Simulation summary

formula & system & method & remark & quadrupole coupling C_Q of ⁷¹Ga [MHz] & field-gradient asymmetry η \\
\hline
amorphous InGaZnO4 of low density (4.75 g/cm³) & Ga atom (bonded to 4 O; 3.88 Å from the defect) at an O vacancy (charge +2; the missing O was bonded to 1 Ga and 2 Zn; nearest metals Ga at 2.5 Å, Zn at 2.8 Å, Zn at 2.9 Å, In at 3.0 Å and Ga at 3.7 Å) & r2SCAN & such values missed their lab check; a learned potential made the glass; the sign means little, as η is near 1 & -9.3 & 0.95 \\